With r2SCAN+rVV10 shifted to the HSE06 gap, we obtain for orthorhombic bismuth selenoiodide [Pnma] a static index of refraction (electronic only) of 3.13, an electronic dielectric constant of 9.78, an index of refraction at 589 nm of 3.71, a birefringence Δn at long wavelengths of 0.333, a birefringence value (Δn) at λ = 589 nm of 0.521 and a direct absorption onset at α = 1 μm⁻¹ of 2.23 eV.
Calculations on monoclinic BaZrGe2O7 [C2] with DFT (r2SCAN) yield a K/G of 2.17, a longitudinal sound velocity of 5.92 km s⁻¹, a shear sound velocity of 3.16 km s⁻¹, a v_m of 3.53 km s⁻¹, a Debye temp. of 431 K and a lower limit of lattice thermal conductivity of 1.1 W/m·K.